gaseous TaPhF4, name: tetrafluoro(phenyl)tantalum | G0W0@ωB97X-D3(BJ)//ωB97X-D3(BJ) (remark: not checked against measurements) | ionisation energy of occupied level 25, counted from the highest, degenerate levels grouped 36.7 eV
gaseous Pd(acac), name: (acetylacetonato)palladium | G0W0@ωB97X-D3(BJ)//ωB97X-D3(BJ) (remark: not checked against measurements) | ionisation energy of occupied level 25, counted from the highest, degenerate levels grouped 23.7 eV | ionisation energy of occupied level 26, counted from the highest, degenerate levels grouped 24.4 eV | ionisation energy of occupied level 27, counted from the highest, degenerate levels grouped 31.2 eV
gaseous IrCp(vtms), name: (cyclopentadienyl)(vinyltrimethylsilane)iridium | G0W0@ωB97X-D3(BJ)//ωB97X-D3(BJ) (remark: not checked against measurements) | ionisation energy of occupied level 25, counted from the highest, degenerate levels grouped 22.8 eV | ionisation energy of occupied level 26, counted from the highest, degenerate levels grouped 23.3 eV | ionisation energy of occupied level 27, counted from the highest, degenerate levels grouped 27.2 eV
gaseous Ir(EtCp)(CO), name: carbonyl(ethylcyclopentadienyl)iridium | G0W0@ωB97X-D3(BJ)//ωB97X-D3(BJ) (remark: not checked against measurements; a ground state's spin is unsure) | ionisation energy of occupied level 25, counted from the highest, degenerate levels grouped 20.7 eV | ionisation energy of occupied level 26, counted from the highest, degenerate levels grouped 22.9 eV | ionisation energy of occupied level 27, counted from the highest, degenerate levels grouped 25.0 eV | ionisation energy of occupied level 28, counted from the highest, degenerate levels grouped 27.6 eV | ionisation energy of occupied level 29, counted from the highest, degenerate levels grouped 33.7 eV
gaseous Fe(iPr-amd), name: (N,N'-diisopropylacetamidinato)iron | G0W0@ωB97X-D3(BJ)//ωB97X-D3(BJ) (remark: not checked against measurements; a ground state's spin is unsure) | ionisation energy of occupied level 25, counted from the highest, degenerate levels grouped 13.9 eV | ionisation energy of occupied level 26, counted from the highest, degenerate levels grouped 14.0 eV | ionisation energy of occupied level 27, counted from the highest, degenerate levels grouped 14.3 eV | ionisation energy of occupied level 28, counted from the highest, degenerate levels grouped 14.7 eV | ionisation energy of occupied level 29, counted from the highest, degenerate levels grouped 14.8 eV | ionisation energy of occupied level 30, counted from the highest, degenerate levels grouped 15.1 eV
gaseous MnCp(CO)(N2), name: carbonyl(cyclopentadienyl)(dinitrogen)manganese | G0W0@ωB97X-D3(BJ)//ωB97X-D3(BJ) (remark: not checked against measurements; a ground state's spin is unsure) | ionisation energy of occupied level 25, counted from the highest, degenerate levels grouped 33.5 eV | ionisation energy of occupied level 26, counted from the highest, degenerate levels grouped 34.7 eV
gaseous CoCp(NMe3), name: (cyclopentadienyl)(trimethylamine)cobalt | G0W0@ωB97X-D3(BJ)//ωB97X-D3(BJ) (remark: not checked against measurements) | ionisation energy of occupied level 25, counted from the highest, degenerate levels grouped 25.8 eV | ionisation energy of occupied level 26, counted from the highest, degenerate levels grouped 29.6 eV